Calculated properties

bare Ir(111), surface Ir atom (bonded to 9 Ir, and to Mo of the adsorbate; 0.2 Å above the adsorbate-free surface's top heavy atom; one of 2 alike) beside the adsorbed product of the step MoCl4* → MoCl3* + Cl* (earlier: MoCl5 dissociates at its bond to Cl), coverage 0.98 per nm² by RPBE ΔSCF on r2SCAN+rVV10 geometries (remark: its lab check passed, but had no case like this; the product may have lower forms) → BE(Ir 4f7/2) relative to the Fermi edge with single-line experimental calibration 60.64 eV, ΔBE(Ir 4f7/2) vs. the substrate peak -0.16 eV